Computed values

crystal; system; method; remark; electric quadrupole interaction constant C_Q(⁶⁷Zn) [MHz]; EFG asymmetry parameter η
a-InGaZnO₄ at a low density of 4.75 g/cm³; Zn atom (bonded to 4 O at 1.91 to 2.18 Å), pristine structure from quench run 7; r²SCAN; "such values missed their lab check; a learned potential made the glass"; 26.1; 0.60